| Crystal | Symmetry | System | experiment | Method | Remark | Result |
|---|---|---|---|---|---|---|
| LaScNi₂Si₂ | - | thin film exposing the (11-20) face, about 8 Å thick, orientation given in the ordered crystal's axes, with cerium in place of the outermost lanthanum | - | DFT (PBEsol) | doubtful | density of states N(E) averaged over approximately E_F ± 0.2 eV 1.218 states/eV per atom; maximum local spin moment 0.659 Bohr magnetons |
| Ta₇Mo | P4/mmm | - | - | DFT (r2SCAN) | - | a 4.638 Å; cell parameter along the c axis 6.581 Å |
| Nb₃Ir₄Zn (110) surface | P4/mmm | 10.1 Å thick film | - | HSE12 | - | electron work function 4.51 eV |
| La₂Pd₆BSn | C2/m | neutral antisite lanthanum on the palladium sublattice (La_Pd), 30-atom simulation cell, with respect to the elemental phases | - | DFT (r2SCAN) | - | E_f 0.23 eV |
| Ba₂SrCaS₄ | Cmmm | - | - | DFT (r2SCAN) | - | Debye characteristic temperature from elastic data 304.1 K |
| PbSbO₂I | - | thin film exposing the (110) face, about 11 Å thick, orientation given in the ordered crystal's axes, with chlorine in place of the outermost iodine | - | HISS | - | valence band maximum below the vacuum level 6.62 eV |
| Zn₃STe₂ | P6₃mc | substitutional phosphorus on the sulfur site (P_S), substitution level 1/8 | - | DFT (r2SCAN) | - | a 4.136 Å; cell parameter along the c axis 20.61 Å; doped-site bond distance d_avg, averaged over the 4 nearest neighbours 2.336 Å; change in average atomic volume -0.260 % |
| CsSrSbBr₆ | P312 | - | - | hybrid DFT (HSE06) | - | heat of formation -1.57 eV/atom |
| ZrIBr₂ | Amm2 | substitutional tellurium on the iodine site (Te_I), substitution level 1/8 | - | HSE06+D3(BJ) | - | calculated HOMO-LUMO gap 0.000 eV |
| La₃CoBi | I4/mcm | substitutional arsenic on the bismuth site (As_Bi), substitution level 1/6 | - | DFT (PBEsol) | - | density of states N(E) averaged over approximately E_F ± 0.4 eV 0.818 states/eV per atom |
| BaHAt | P4/nmm | neutral barium vacancy (V_Ba), 24-atom simulation cell, with respect to the elemental phases | - | DFT (r2SCAN) | - | E_f 7.23 eV |
| D019 MoCo₃ | P6₃/mmc | substitutional tungsten on the molybdenum site (W_Mo), doped with 16.7% tungsten | - | DFT (r2SCAN) | - | density of states N(E) averaged over approximately E_F ± 0.4 eV 0.692 states/eV per atom; spin polarization near E_F 0.65 %; net magnetic moment of the simulation cell (spin only) 11.55 Bohr magnetons; maximum local spin moment 0.831 Bohr magnetons |
| AgZn₂GaO₄ (100) surface | I-42m | 4.8 Å thick film | - | DFT (r2SCAN) | - | surface energy 1.32 J/m2 |
| InNbO4 | Pnc2 | - | - | DFT (LDA) | - | calculated largest E_g near the Fermi energy 3.213 eV; calculated HOMO-LUMO gap 3.213 eV |
| YLuO₃ | Cm | substitutional zirconium on the lutetium site (Zr_Lu) (site 2 of 3), substitution level 1/6 | - | r²SCAN+rVV10 | - | net magnetic moment of the simulation cell (spin only) 1 Bohr magnetons; maximum local spin moment 0.373 Bohr magnetons |
| B1 aluminum nitride | - | - | AlN (phase not stated): band gap = 6.0 eV (gate dielectric) | hybrid DFT (HSE06) | - | calculated largest E_g near the Fermi energy 6.141 eV; calculated HOMO-LUMO gap 6.141 eV |
| NH₄At (110) surface | P-43m | 15.4 Å thick film | - | SG4 | - | electron affinity 2.47 eV |
| Mg2Ga2Al3 | C2/m | (100) surface, 4.7 Å film | - | mBEEF | - | density of states N(E) averaged over approximately E_F ± 0.2 eV 0.390 states/eV per atom |
| W₃Si₅C₈ | Cm | - | - | optB86b-vdW | - | density of states N(E) averaged over approximately E_F ± 0.4 eV 0.220 states/eV per atom |
| V₆W₅Mo (001) surface | Immm | 6.4 Å thick film | - | BEEF-vdW | - | density of states N(E) averaged over approximately E_F ± 0.2 eV 1.166 states/eV per atom |
| SiSSe | P2₁/c | two-dimensional (2D) nanosheet, 2-layer-thick film | - | rVV10 | - | electron affinity 3.56 eV |
| Mg₄RhAg | P4/mmm | substitutional copper on the silver site (Cu_Ag), substitution level 1/4 | - | DFT (PBEsol) | doubtful | density of states N(E) averaged over approximately E_F ± 0.4 eV 0.302 states/eV per atom |
| Ag₃SbSe₃ | R-3 | substitutional arsenic on the antimony site (As_Sb), substitution level 1/4 | - | DFT (PBEsol) | - | energy of substitution 0.55 eV |
| Tm₂Pd₂In | P4/mbm | - | - | hybrid DFT (HSE06) | - | calculated bandgap 0.00 eV |
| MgCd₃Hg₃Te₇ | Cm | - | - | DFT (PBEsol) | - | a 7.962 Å; unit cell dimension b 4.597 Å; cell parameter along the c axis 26.28 Å |
| WMo4Si3 | I4/mcm | (101) surface, 4.4 Å film | - | r²SCAN+SOC | - | density of states N(E) averaged over approximately E_F ± 0.2 eV 0.748 states/eV per atom |
| Sr₂NiCu | R3m | neutral strontium vacancy (V_Sr) (site 2 of 2), 28-atom simulation cell, with respect to the elemental phases | - | r²SCAN+rVV10 | - | E_f 2.30 eV |
| VMo₂TaS₈ | Imm2 | neutral antisite tantalum on the molybdenum sublattice (Ta_Mo), calculated in a cell of 24 atoms | - | PBEsol+DMFT | - | highest long-lived on-site d-electron moment in the paramagnetic (PM) phase 0.776 Bohr magnetons; largest unscreened (instantaneous) d-shell local moment 1.901 Bohr magnetons |
| WTiSn₂S₈ | C2/m | neutral antisite sulfur on the tin sublattice (S_Sn), 24-atom simulation cell, with respect to the elemental phases | - | PET-OMat-S (machine-learned potential) | doubtful: the cell's symmetry or starting geometry may have kept it from a lower structure | E_f 2.67 eV |
| RuAl2 | I4/mmm | V substituting for Al, 1 in 18 | - | DFT (r2SCAN) | doubtful: the moment doesn't fit the electron count, so bands are partly filled on this k-mesh | net magnetic moment of the simulation cell (spin only) 2.405 Bohr magnetons; maximum local spin moment 1.806 Bohr magnetons |
| Ge₂N₂O | Cmc2₁ | substitutional phosphorus on the nitrogen site (P_N), doped with 6.25% phosphorus | - | DFT (PBEsol) | - | calculated largest E_g near the Fermi energy 2.527 eV; calculated HOMO-LUMO gap 2.527 eV |
| Mg₃Sc₉O₂ | P-3m1 | substitutional zinc on the magnesium site (Zn_Mg) (site 1 of 2), substitution level 1/6 | - | BEEF-vdW | - | density of states N(E) averaged over approximately E_F ± 0.4 eV 0.977 states/eV per atom |